formula	system	functional	remark	smallest bonded Ti–O distance [Å]	longest Ti–O bond length [Å]	Ti–O(ads) bond length [Å]
TiO₂(001) (anatase, hydroxylated, terminal OH at 4.7 nm⁻²)	surface Ti atom (bonded to 4 O, and to O of the adsorbate; 1.6 Å below the adsorbate-free surface's top heavy atom) beside the adsorbed product of the step OH* + HCOOH → O2CH* + H2O, at a coverage of 0.78/nm²	r2SCAN+rVV10	the real surface's full reconstruction is left out; the product may have lower forms	1.68	2.01	2.05